First-principles data

cubic Cs$_{2}$AgNdCl$_{6}$ in Fm$\bar{3}$m, cubic
functional: r²SCAN+rVV10 (on a learned potential's structures, which DFT didn't relax again where its forces were small, with any size correction from that potential's own relaxations)
migration energy for vacancy-mediated Cl diffusion along the most favorable pathway: 0.59 eV

tetragonal LaNd$_{3}$Ag$_{4}$Cl$_{16}$ in P$\bar{4}$, tetragonal
functional: r²SCAN+rVV10 (on a learned potential's structures, which DFT didn't relax again where its forces were small, with any size correction from that potential's own relaxations)
migration energy for vacancy-mediated Cl diffusion along the most favorable pathway: 0.31 eV